Relaxed structures from a DFT study of a Si vacancy near the interface of pseudomorphic Ge on Si(001)

They can include metastable forms and reference structures, such as a clean host or a free molecule. Learned potentials proposed many of the starting structures, and made any amorphous part.

A periodic cell (Ge240Si239, charge -2, net moment 2 μB), relaxed in HSE06:
479
Lattice="12.174 12.174 0 -12.174 12.174 0 0 0 33.8162" pbc="T T T"
Ge -0.609 1.826 0.701
Ge 3.043 3.044 0.701
Ge -1.826 5.479 0.701
Ge 1.826 6.696 0.701
Ge -6.697 7.913 0.701
Ge 5.477 7.914 0.701
Ge -3.044 9.13 0.7
Ge 9.13 9.131 0.701
Ge 0.608 10.348 0.701
Ge -7.914 11.565 0.701
Ge 4.26 11.566 0.701
Ge -4.262 12.783 0.701
Ge 7.912 12.783 0.701
Ge -0.61 14 0.701
Ge 3.042 15.218 0.701
Ge -5.479 16.435 0.701
Ge 6.695 16.435 0.701
Ge -1.827 17.653 0.701
Ge 1.825 18.87 0.701
Ge 0.608 22.522 0.701
Ge -0.001 0 2.168
Ge -1.217 3.652 2.167
Ge 2.434 4.87 2.168
Ge -6.088 6.087 2.167
Ge 6.086 6.088 2.167
Ge -2.435 7.305 2.168
Ge 1.217 8.523 2.168
Ge -7.305 9.739 2.168
Ge 4.869 9.74 2.167
Ge -3.653 10.956 2.167
Ge 8.521 10.957 2.168
Ge -0.001 12.174 2.168
Ge -8.523 13.391 2.168
Ge 3.651 13.392 2.168
Ge -4.87 14.609 2.167
Ge 7.304 14.609 2.167
Ge -1.218 15.826 2.168
Ge 2.433 17.044 2.167
Ge -2.435 19.479 2.168
Ge 1.217 20.696 2.168
Ge -3.044 3.044 3.628
Ge 0.608 4.262 3.63
Ge 4.26 5.479 3.63
Ge -4.261 6.696 3.629
Ge -0.609 7.914 3.63
Ge -9.131 9.131 3.63
Ge 3.043 9.132 3.63
Ge -5.479 10.348 3.63
Ge 6.694 10.348 3.63
Ge -1.827 11.565 3.63
Ge 10.347 11.565 3.63
Ge -10.349 12.783 3.63
Ge 1.825 12.783 3.63
Ge -6.696 14 3.629
Ge 5.477 14 3.629
Ge -3.044 15.217 3.63
Ge 0.608 16.435 3.63
Ge 4.259 17.653 3.628
Ge -4.262 18.87 3.629
Ge -0.609 20.087 3.63
Ge 1.216 2.436 5.093
Ge -3.652 4.87 5.091
Ge 0 6.088 5.093
Ge 3.652 7.306 5.093
Ge -4.87 8.522 5.093
Ge 7.303 8.522 5.093
Ge -1.218 9.739 5.094
Ge -9.74 10.957 5.094
Ge 2.433 10.957 5.094
Ge -6.087 12.174 5.093
Ge 6.085 12.174 5.093
Ge -2.436 13.39 5.093
Ge 9.738 13.392 5.093
Ge 1.216 14.608 5.093
Ge -7.305 15.826 5.092
Ge 4.868 15.826 5.091
Ge -3.653 17.044 5.092
Ge 0 18.26 5.093
Ge 3.652 19.478 5.093
Ge -1.218 21.913 5.094
Ge -0.61 1.827 6.556
Ge 3.043 3.045 6.556
Ge -1.827 5.48 6.556
Ge 1.826 6.698 6.556
Ge -6.696 7.914 6.556
Ge 5.478 7.913 6.558
Ge -3.043 9.131 6.558
Ge 9.129 9.13 6.556
Ge 0.608 10.348 6.559
Ge -7.913 11.567 6.556
Ge 4.259 11.565 6.558
Ge -4.262 12.783 6.558
Ge 7.912 12.783 6.556
Ge -0.61 13.998 6.556
Ge 3.043 15.216 6.556
Ge -5.479 16.435 6.556
Ge 6.695 16.435 6.552
Ge -1.827 17.652 6.556
Ge 1.826 18.869 6.556
Ge 0.608 22.522 6.558
Ge -0.001 0.002 8.02
Ge -1.22 3.654 8.019
Ge 2.436 4.873 8.018
Ge -6.085 6.086 8.018
Ge 6.086 6.086 8.021
Ge -2.436 7.305 8.023
Ge 1.216 8.522 8.023
Ge -7.306 9.739 8.019
Ge 4.868 9.739 8.022
Ge -3.652 10.957 8.022
Ge 8.522 10.957 8.019
Ge 0 12.174 8.023
Ge -8.523 13.393 8.02
Ge 3.652 13.392 8.023
Ge -4.87 14.61 8.021
Ge 7.301 14.611 8.018
Ge -1.22 15.824 8.018
Ge 2.435 17.042 8.019
Ge -2.435 19.478 8.02
Ge 1.217 20.694 8.02
Ge -3.048 3.047 9.481
Ge 0.609 4.264 9.48
Ge 4.261 5.476 9.486
Ge -4.264 6.698 9.487
Ge -0.611 7.914 9.488
Ge -9.131 9.132 9.483
Ge 3.043 9.129 9.488
Ge -5.479 10.348 9.483
Ge 6.695 10.348 9.483
Ge -1.827 11.568 9.488
Ge 10.347 11.565 9.483
Ge -10.348 12.781 9.483
Ge 1.827 12.782 9.488
Ge -6.697 14.003 9.484
Ge 5.48 13.999 9.487
Ge -3.045 15.22 9.486
Ge 0.607 16.433 9.48
Ge 4.264 17.65 9.481
Ge -4.261 18.867 9.484
Ge -0.61 20.089 9.483
Ge 1.218 2.439 10.941
Ge -0.002 6.086 10.949
Ge 7.306 8.522 10.944
Ge -9.747 10.954 10.948
Ge -6.09 12.174 10.944
Ge 9.736 13.396 10.94
Ge 1.217 14.611 10.949
Ge -0.002 18.257 10.941
Ge 3.653 19.475 10.94
Ge -1.211 21.917 10.948
Ge -3.656 4.87 10.95
Ge 3.652 7.301 10.951
Ge -4.879 8.522 10.951
Ge -1.222 9.741 10.952
Ge 2.438 10.956 10.952
Ge 6.095 12.175 10.951
Ge -2.436 13.395 10.951
Ge -7.308 15.825 10.954
Ge 4.872 15.826 10.95
Ge -3.65 17.046 10.954
Ge -0.608 1.826 12.396
Ge -1.827 5.475 12.413
Ge 1.826 6.687 12.415
Ge -6.709 7.919 12.417
Ge 5.482 7.912 12.41
Ge -3.052 9.132 12.414
Ge 9.131 9.132 12.405
Ge 0.608 10.348 12.414
Ge -7.915 11.564 12.405
Ge 4.268 11.564 12.414
Ge -4.266 12.784 12.41
Ge 7.925 12.778 12.417
Ge -0.61 14.01 12.415
Ge -9.134 15.204 12.416
Ge 3.043 15.221 12.413
Ge -5.479 16.435 12.416
Ge 6.695 16.435 12.421
Ge -1.824 17.666 12.416
Ge 1.824 18.87 12.397
Ge 0.608 22.522 12.422
Ge -0.005 0.017 13.87
Ge -1.214 3.646 13.87
Ge 2.433 4.858 13.879
Ge -2.439 7.303 13.872
Ge 1.221 8.519 13.874
Ge -7.341 9.739 13.88
Ge 4.888 9.74 13.877
Ge -3.671 10.956 13.877
Ge 8.557 10.957 13.88
Ge -0.005 12.178 13.874
Ge -8.548 13.369 13.88
Ge 3.655 13.393 13.872
Ge -4.882 14.604 13.88
Ge 7.316 14.606 13.878
Ge -1.217 15.839 13.879
Ge 2.43 17.051 13.87
Ge -6.076 18.267 13.88
Ge 6.074 18.264 13.878
Ge -2.41 19.502 13.881
Ge 1.221 20.679 13.87
Ge 0.614 4.226 15.344
Ge 4.267 5.474 15.331
Ge -4.265 6.691 15.335
Ge -0.607 7.903 15.332
Ge 3.053 9.133 15.33
Ge -5.508 10.347 15.332
Ge 6.724 10.35 15.332
Ge -1.837 11.564 15.33
Ge 1.823 12.794 15.332
Ge -6.716 13.982 15.332
Ge 5.481 14.006 15.335
Ge -3.051 15.222 15.331
Ge 9.15 15.191 15.345
Ge 0.602 16.471 15.344
Ge 4.24 17.68 15.346
Ge -4.242 18.889 15.332
Ge -9.184 9.208 15.363
Ge 10.399 11.489 15.363
Ge -10.342 12.689 15.363
Ge -0.616 20.181 15.363
Ge 1.208 2.374 16.793
Ge -3.643 4.858 16.791
Ge 0.014 6.072 16.791
Ge 3.69 7.314 16.795
Ge -4.888 8.519 16.795
Ge 7.417 8.562 16.812
Ge -1.222 9.734 16.792
Ge 2.438 10.963 16.792
Ge -6.201 12.135 16.812
Ge 6.104 12.178 16.795
Ge -2.474 13.383 16.795
Ge 9.785 13.351 16.792
Ge 1.202 14.625 16.791
Ge -7.313 15.815 16.797
Ge 4.859 15.839 16.791
Ge -3.645 17.055 16.797
Ge 0.008 18.323 16.793
Ge 3.605 19.52 16.792
Ge -10.167 10.814 16.947
Ge -0.791 22.057 16.947
Si -0.552 1.66 18.244
Si -1.805 5.433 18.199
Si 1.848 6.694 18.19
Si -6.726 7.922 18.194
Si 5.54 7.938 18.183
Si -3.05 9.114 18.192
Si 0.608 10.348 18.192
Si -8.106 11.501 18.159
Si 4.266 11.582 18.192
Si -4.324 12.759 18.183
Si 7.942 12.775 18.194
Si -0.632 14.003 18.191
Si -9.144 15.191 18.193
Si 3.021 15.264 18.199
Si -5.479 16.435 18.189
Si 6.695 16.435 18.195
Si -1.814 17.679 18.193
Si 1.768 19.037 18.244
Si -2.852 21.37 18.159
Si -1.187 3.568 19.521
Si 2.439 4.857 19.539
Si -2.429 7.278 19.537
Si 1.224 8.519 19.54
Si -7.358 9.746 19.544
Si 4.887 9.75 19.54
Si -3.671 10.946 19.54
Si 8.574 10.95 19.544
Si -0.008 12.178 19.54
Si -8.559 13.353 19.544
Si 3.645 13.419 19.537
Si -4.885 14.6 19.541
Si 7.314 14.603 19.537
Si -1.223 15.84 19.539
Si 2.403 17.128 19.521
Si -6.073 18.271 19.541
Si 6.076 18.267 19.538
Si -2.399 19.518 19.544
Si 1.113 21.005 19.47
Si 0.102 24.039 19.47
Si -3.028 3.03 20.894
Si 0.609 4.24 20.893
Si 4.266 5.478 20.891
Si -4.265 6.691 20.894
Si -0.607 7.905 20.894
Si 3.054 9.133 20.892
Si -5.509 10.344 20.886
Si 6.725 10.352 20.886
Si -1.838 11.564 20.892
Si 10.409 11.567 20.886
Si -10.397 12.746 20.885
Si 1.823 12.791 20.894
Si -6.719 13.984 20.885
Si 5.481 14.006 20.894
Si -3.05 15.218 20.891
Si 0.607 16.457 20.893
Si 4.244 17.667 20.894
Si -4.239 18.887 20.885
Si -0.561 20.125 20.885
Si 2.98 21.304 20.886
Si 1.217 2.412 22.247
Si -3.648 4.862 22.245
Si 0 6.074 22.246
Si -4.881 8.522 22.245
Si -1.222 9.736 22.247
Si 2.437 10.96 22.247
Si 6.097 12.174 22.245
Si 9.754 13.375 22.247
Si 1.216 14.623 22.246
Si -7.308 15.819 22.246
Si 4.864 15.835 22.245
Si -3.65 17.052 22.246
Si -0.002 18.284 22.247
Si 3.636 19.496 22.247
Si 3.654 7.303 22.25
Si 7.31 8.525 22.254
Si -9.731 10.959 22.263
Si -6.094 12.171 22.254
Si -2.438 13.394 22.25
Si -1.227 21.911 22.263
Si -0.608 1.826 23.612
Si 3.039 3.039 23.605
Si -1.827 5.476 23.608
Si 1.825 6.691 23.605
Si -6.705 7.913 23.606
Si 5.481 7.914 23.607
Si -3.051 9.13 23.603
Si 9.13 9.132 23.621
Si 0.608 10.348 23.603
Si -7.914 11.565 23.621
Si 4.267 11.567 23.603
Si -4.265 12.783 23.607
Si 7.921 12.784 23.606
Si -0.609 14.006 23.605
Si 3.043 15.221 23.608
Si -5.479 16.435 23.6
Si 6.695 16.435 23.604
Si -1.823 17.658 23.605
Si 1.824 18.87 23.612
Si 0.608 22.522 23.611
Si 0 -0.001 24.969
Si -1.218 3.651 24.968
Si 2.436 4.866 24.964
Si -6.087 6.088 24.963
Si 6.086 6.085 24.964
Si -2.438 7.304 24.962
Si 1.216 8.52 24.961
Si -7.302 9.738 24.971
Si 4.87 9.74 24.964
Si -3.654 10.957 24.964
Si 8.518 10.959 24.971
Si 0 12.177 24.961
Si -8.52 13.394 24.971
Si 3.654 13.392 24.962
Si -4.87 14.612 24.964
Si 7.303 14.608 24.962
Si -1.22 15.831 24.964
Si 2.434 17.046 24.968
Si -2.438 19.476 24.971
Si 1.216 20.698 24.969
Si -3.046 3.044 26.323
Si 0.608 4.262 26.324
Si 4.26 5.479 26.323
Si -4.262 6.695 26.323
Si -0.611 7.913 26.32
Si -9.131 9.13 26.326
Si 3.042 9.13 26.32
Si -5.477 10.347 26.327
Si 6.693 10.35 26.327
Si -1.826 11.566 26.32
Si 10.347 11.567 26.326
Si -10.348 12.784 26.326
Si 1.827 12.783 26.32
Si -6.695 14.004 26.326
Si 5.478 14.002 26.323
Si -3.044 15.218 26.323
Si 0.607 16.435 26.324
Si 4.262 17.652 26.323
Si -4.263 18.867 26.326
Si -0.61 20.086 26.326
Si 1.217 2.436 27.683
Si -3.653 4.87 27.682
Si -0.001 6.088 27.68
Si 3.652 7.305 27.68
Si -4.868 8.521 27.683
Si 7.302 8.521 27.682
Si -1.218 9.74 27.679
Si -9.739 10.957 27.683
Si 2.434 10.957 27.679
Si -6.086 12.175 27.682
Si 6.084 12.176 27.683
Si -2.436 13.391 27.68
Si 9.737 13.392 27.683
Si 1.216 14.609 27.68
Si -7.304 15.828 27.684
Si 4.869 15.827 27.682
Si -3.654 17.042 27.684
Si -0.001 18.261 27.683
Si 3.653 19.478 27.683
Si -1.219 21.913 27.683
Si -0.61 1.827 29.04
Si 3.043 3.045 29.041
Si -1.826 5.479 29.04
Si 1.825 6.697 29.038
Si -6.695 7.913 29.041
Si 5.477 7.914 29.04
Si -3.042 9.13 29.04
Si 9.129 9.13 29.04
Si 0.608 10.348 29.038
Si -7.913 11.566 29.04
Si 4.258 11.566 29.04
Si -4.261 12.783 29.04
Si 7.911 12.784 29.041
Si -0.61 14 29.038
Si 3.042 15.218 29.039
Si -5.479 16.435 29.043
Si 6.695 16.435 29.04
Si -1.827 17.652 29.041
Si 1.826 18.869 29.04
Si 0.608 22.522 29.04
Si -0.001 0.001 30.398
Si -1.218 3.653 30.399
Si 2.434 4.871 30.398
Si -6.088 6.087 30.399
Si 6.086 6.088 30.399
Si -2.434 7.304 30.398
Si 1.217 8.523 30.397
Si -7.304 9.74 30.398
Si 4.868 9.74 30.398
Si -3.652 10.956 30.398
Si 8.52 10.957 30.398
Si -0.001 12.174 30.397
Si -8.522 13.392 30.398
Si 3.65 13.392 30.398
Si -4.87 14.608 30.399
Si 7.303 14.609 30.399
Si -1.218 15.826 30.398
Si 2.434 17.043 30.399
Si -2.436 19.479 30.398
Si 1.217 20.696 30.398
Si -3.044 3.044 31.758
Si 0.608 4.262 31.758
Si 4.26 5.479 31.758
Si -4.261 6.696 31.757
Si -0.609 7.913 31.757
Si -9.131 9.131 31.757
Si 3.042 9.131 31.757
Si -5.479 10.348 31.758
Si 6.694 10.349 31.758
Si -1.827 11.565 31.757
Si 10.347 11.566 31.757
Si -10.349 12.783 31.757
Si 1.824 12.783 31.757
Si -6.696 14 31.758
Si 5.477 14.001 31.757
Si -3.044 15.217 31.758
Si 0.607 16.435 31.758
Si 4.26 17.652 31.758
Si -4.262 18.871 31.758
Si -0.61 20.088 31.757
Si 1.217 2.435 33.111
Si -3.653 4.87 33.111
Si 0 6.088 33.111
Si 3.651 7.305 33.111
Si -4.87 8.522 33.111
Si 7.303 8.523 33.111
Si -1.218 9.739 33.111
Si -9.74 10.957 33.111
Si 2.434 10.957 33.111
Si -6.088 12.174 33.111
Si 6.086 12.175 33.111
Si -2.435 13.391 33.111
Si 9.739 13.392 33.111
Si 1.216 14.609 33.111
Si -7.305 15.827 33.111
Si 4.869 15.826 33.111
Si -3.653 17.044 33.111
Si -0.001 18.261 33.111
Si 3.651 19.479 33.111
Si -1.218 21.914 33.111
